{"compound": "AgAuS", "space_group": "P21/m", "method": "r2SCANh", "computed band gap [eV]": 0.9}
{"compound": "AlSiS", "space_group": "No. 166", "method": "HSEsol", "computed band gap [eV]": 1.5}